Computed values

Crystal & Symmetry & Case & Theory & Remark & Result \\
\hline
Na2InGaSe4 & I-42m, tetragonal & - & r²SCAN & - & calculated direct gap Eg,dir 1.434 eV \\
HfNb2Au9 & P-3m1 & on the lattice of Nb2VAu9 & PBEsol & doubtful: a missing or small moment may come from starting with too little spin, or none; without LO-TO splitting & highest Γ-point phonon frequency 159 1/cm \\